Simulation summary

crystal	space group	case	theory	result
PdPb2	I4/mcm	-	HISS	density of electronic states g(E) within roughly 0.2 eV on either side of the Fermi level 0.416 states/eV per atom
Y3AuZn2	P-3m1	-	HSE06	density of electronic states g(E) within roughly 0.2 eV on either side of the Fermi level 0.554 states/eV per atom
AuIn4Sb	No. 166	-	r2SCAN	density of electronic states g(E) within roughly 0.2 eV on either side of the Fermi level 0.393 states/eV per atom
Y3PtIn3Sn2	No. 189	(10-10) face, slab thickness = 13.0 Å	optPBE-vdW	density of electronic states g(E) within roughly 0.2 eV on either side of the Fermi level 0.386 states/eV per atom
FeIr2	No. 164	(11-20) face, slab thickness = 6.7 Å	HSE06	density of electronic states g(E) within roughly 0.2 eV on either side of the Fermi level 0.520 states/eV per atom; spin polarisation near the Fermi level -11.31 %; maximum atom-resolved spin moment 3.638 Bohr magnetons
YIrBi	No. 189	(10-10) face, slab thickness = 6.6 Å	vdW-DF-cx	density of electronic states g(E) within roughly 0.2 eV on either side of the Fermi level 0.697 states/eV per atom
Ta4C2SbAs	P-6m2	-	HSE06	density of electronic states g(E) within roughly 0.2 eV on either side of the Fermi level 0.368 states/eV per atom
Hf2Zr2TiN5	No. 107	(110) face, slab thickness = 6.7 Å	PBEsol	density of electronic states g(E) within roughly 0.2 eV on either side of the Fermi level 0.363 states/eV per atom
Sc2ZrNiAu2Al3	No. 38	-	optB86b-vdW	density of electronic states g(E) within roughly 0.2 eV on either side of the Fermi level 0.466 states/eV per atom
IrPdCuGa	No. 216	(110) face, slab thickness = 10.6 Å	r²SCAN+SOC	density of electronic states g(E) within roughly 0.2 eV on either side of the Fermi level 0.520 states/eV per atom
Y2PdGa	No. 225	(110) face, slab thickness = 5.0 Å	LDA	density of electronic states g(E) within roughly 0.2 eV on either side of the Fermi level 0.962 states/eV per atom
Pd3Ag	No. 221	-	r2SCAN	density of electronic states g(E) within roughly 0.2 eV on either side of the Fermi level 0.992 states/eV per atom